{"compound": "diffusion of S toward the bulk at the stepped Rh(211) surface", "system": "1.4 S atoms/nm², from the lowest-energy site within 2.15 Å below the surface to the lowest-energy site at a depth of 2.15–4.3 Å", "method": "RPBE on rescaled rev-vdW-DF2 geometries", "remark": "not checked against measurements; a host atom moved far off its site; the saddle leads to a state with a displaced host atom; not the effective barrier, as the route passes a lower minimum that would trap the atom", "energy of the saddle point relative to the starting site, without zero-point energy [eV]": 2.13}
{"compound": "P out-diffusion at the Ir(111) surface", "system": "P coverage 1.7 nm⁻², outward, lowest-energy site at 2.15–4.3 Å depth → lowest-energy surface site", "method": "BEEF-vdW on rescaled rev-vdW-DF2 geometries", "remark": "not checked against measurements; a host atom moved far off its site; a lower minimum on the inner side makes the barrier from there higher; the saddle leads to a state with a displaced host atom; not the effective barrier, as the route passes a lower minimum that would trap the atom", "energy of the saddle point relative to the starting site, without zero-point energy [eV]": 0.54}
{"compound": "outward diffusion of F at the Si-terminated C54-TiSi2(111) surface", "system": "axes a < b < c, 1.5 F atoms/nm², from its most stable site 2.15 to 4.3 Å deep to that up to 2.15 Å deep", "method": "RPBE on rescaled rev-vdW-DF2 geometries", "remark": "not checked against measurements; the clean surface is partly reconstructed; a host atom moved far off its site; a lower route may have been missed; not the effective barrier, as the route passes a lower minimum that would trap the atom", "energy of the saddle point relative to the starting site, without zero-point energy [eV]": 0.69}
{"compound": "H out-diffusion at the Pt(111) surface", "system": "H areal density 2.1 nm⁻², from the energetically preferred site 2.15–4.3 Å below the surface to that in the top 2.15 Å", "method": "BEEF-vdW on rescaled rev-vdW-DF2 geometries", "remark": "not checked against measurements; not the effective barrier, as the route passes a lower minimum that would trap the atom", "energy of the saddle point relative to the starting site, without zero-point energy [eV]": 0.04}
{"compound": "boron ingress at the (100) face of molybdenum", "system": "1.3 B atoms/nm², from the lowest-energy site within 2.15 Å below the surface to the lowest-energy site at a depth of 2.15–4.3 Å", "method": "BEEF-vdW on rescaled rev-vdW-DF2 geometries", "remark": "not checked against measurements; a host atom moved far off its site; metastable, as a structure with a displaced host atom lies lower; not the effective barrier, as the route passes a lower minimum that would trap the atom", "energy of the saddle point relative to the starting site, without zero-point energy [eV]": 2.38}
{"compound": "inward migration of hydrogen at the Al/Rh-terminated (110) surface of RhAl", "system": "weakest-bound H_ads of 8 per cell (10.6 atoms nm⁻²), starting in the first 2.15 Å below the surface and ending 2.15–4.3 Å below it, both at minimum-energy sites, coadsorbates staying on the surface", "method": "BEEF-vdW on rescaled rev-vdW-DF2 geometries", "remark": "not checked against measurements; not the effective barrier, as the route passes a lower minimum that would trap the atom", "energy of the saddle point relative to the starting site, without zero-point energy [eV]": 0.43}
{"compound": "outward migration of fluorine at the Ni/Si-terminated (010) surface of NiSi", "system": "b < a < c, F coverage 1.7 nm⁻², from the lowest-energy site at 2.15–4.3 Å depth to that at ≤ 2.15 Å", "method": "r2SCAN+rVV10 on rescaled rev-vdW-DF2 geometries", "remark": "not checked against measurements; a lower route may have been missed; the saddle leads to a state with a displaced host atom; not the effective barrier, as the route passes a lower minimum that would trap the atom", "energy of the saddle point relative to the starting site, without zero-point energy [eV]": 0.16}
{"compound": "hydrogen ingress at the (101̄1) face of ruthenium", "system": "weakest-bound H_ads of 10 per cell (15.1 atoms nm⁻²), starting in the first 2.15 Å below the surface and ending 2.15–4.3 Å below it, both at minimum-energy sites, coadsorbates staying on the surface", "method": "RPBE on rescaled rev-vdW-DF2 geometries", "remark": "not checked against measurements; not the effective barrier, as the route passes a lower minimum that would trap the atom", "energy of the saddle point relative to the starting site, without zero-point energy [eV]": 0.47}
{"compound": "outward diffusion of N at the Al-terminated RuAl(100) surface", "system": "the most weakly bound atom of an adsorbed layer of 5.6 N atoms/nm² (4 per cell), with the others left on the surface, from its most stable site up to 2.15 Å deep to that on the surface", "method": "RPBE on rescaled rev-vdW-DF2 geometries", "remark": "not checked against measurements; metastable, as a structure with another adatom moved lies lower; the saddle leads to a state with another adatom moved; not the effective barrier, as the route passes a lower minimum that would trap the atom", "energy of the saddle point relative to the starting site, without zero-point energy [eV]": 0.11}
{"compound": "outdiffusion of fluorine at the Al₃Ti(110) surface with Al termination", "system": "4 F adatoms per cell (5.7 per nm²), the least tightly bound one going from its lowest-energy absorbed state 2.15–5 Å deep to the lowest-energy one up to 2.15 Å deep, the rest staying on the surface", "method": "rev-vdW-DF2", "remark": "not checked against measurements; not the effective barrier, as the route passes a lower minimum that would trap the atom", "energy of the saddle point relative to the starting site, without zero-point energy [eV]": 0.11}
{"compound": "F out-diffusion at the Cu(110) surface", "system": "F coverage 1.8 nm⁻², outward, lowest-energy site at 2.15–4.3 Å depth → lowest-energy surface site", "method": "BEEF-vdW on rescaled rev-vdW-DF2 geometries", "remark": "not checked against measurements; a whole plane shifted sideways, so it may depend on the slab's size; metastable, as a structure with a displaced host atom lies lower; the saddle leads to a state with a displaced host atom; not the effective barrier, as the route passes a lower minimum that would trap the atom", "energy of the saddle point relative to the starting site, without zero-point energy [eV]": 0.03}
{"compound": "outdiffusion of oxygen at the NiSi₂(111) surface with Si termination", "system": "surface coverage of 5.9 O atoms per nm², 3 per supercell, most weakly adsorbed atom going from its most favorable site no deeper than 2.58 Å to its most favorable surface site, the rest left on the surface", "method": "BEEF-vdW on rescaled rev-vdW-DF2 geometries", "remark": "not checked against measurements; the layer reconstructs the surface, and other reconstructions may be lower; a whole plane shifted sideways, so it may depend on the slab's size; the saddle leads to a state with a displaced host atom; not the effective barrier, as the route passes a lower minimum that would trap the atom", "energy of the saddle point relative to the starting site, without zero-point energy [eV]": 0.13}
{"compound": "outward diffusion of phosphorus at the Mo/Si-terminated tetragonal MoSi₂(110) surface", "system": "P coverage 1.9 nm⁻², outward, lowest-energy site at 2.15–4.3 Å depth → lowest-energy surface site", "method": "rev-vdW-DF2", "remark": "not checked against measurements; metastable, as a structure with a displaced host atom lies over 1 eV lower; a lower route may have been missed; the saddle leads to a state with a displaced host atom; not the effective barrier, as the route passes a lower minimum that would trap the atom", "energy of the saddle point relative to the starting site, without zero-point energy [eV]": 0.15}
{"compound": "outward diffusion of O at the Al/Ni-terminated NiAl(110) surface", "system": "the most weakly bound atom of an adsorbed layer of 5.7 O atoms/nm² (4 per cell), with the others left on the surface, from its most stable site 2.15 to 4.3 Å deep to that up to 2.15 Å deep", "method": "BEEF-vdW on rescaled rev-vdW-DF2 geometries", "remark": "not checked against measurements; not the effective barrier, as the route passes a lower minimum that would trap the atom", "energy of the saddle point relative to the starting site, without zero-point energy [eV]": 0.26}